{"compound": "Ge_2O≡Ge dangling bond near the Ge(001)/Al2O3 interface", "system": "0.9 Å into the Ge from interface 1, the upper (001) face of Ge against Al2O3, total charge 0, reaction: Ge• + HF → Ge-F + H", "method": "DFT (r2SCAN)", "remark": "one path at one site in one model; not checked against measurements", "reaction energy for infinitely separated reactants and products [eV]": 0.90}
{"compound": "cubic scandium oxide", "system": "substitutional As on the O site (AsO)", "method": "hybrid DFT (HSE06)", "dNN(As–O) at q = +7 [angstrom]": 1.80, "off-center displacement of As (charge state +7) [angstrom]": 1.86}
{"compound": "aqueous cleavage of the Si-N bond of Si(SiH3)2(NH2)-NHSiH3 (a cluster model of silicon-rich nitride) by F⁻", "system": "associative pathway, 3 additional explicit waters, etchant concentration 1 mol/L", "method": "PBE0-D3(BJ)/SMD//B3LYP-D4", "remark": "this method missed its lab check", "relative Gibbs energy of the pre-reactive complex (25 °C, separated reactants as zero) [kJ mol⁻¹]": 24.0, "Gibbs energy of activation Δ‡G for TS1 measured from the isolated reactants (formation of the Si-F bond, 25 °C) [kJ mol⁻¹]": 42.4, "relative Gibbs energy of intermediate 1 (adduct, 25 °C, separated reactants = 0) [kJ mol⁻¹]": 37.2, "free energy of the hydrogen-transfer transition state TS2 with respect to the isolated reactants at 25 °C [kJ mol⁻¹]": 68.1, "ΔG(IM2) relative to isolated reactants (adduct, T = 25 °C) [kJ mol⁻¹]": 72.8, "G_rel of the product complex (25 °C, reference: infinitely separated reactants) [kJ mol⁻¹]": 22.1}
{"compound": "Ga2O3 (amorphous)", "system": "O atom (bonded to 3 Ga at 1.86 to 1.93 Å) (the highest in coupling of 3 such), pristine structure from quench run 5", "method": "DFT (r2SCAN)", "remark": "such values missed their lab check; a learned potential made the glass", "oxygen-17 quadrupolar coupling C_Q [MHz]": 6.65, "EFG asymmetry parameter η": 0.39}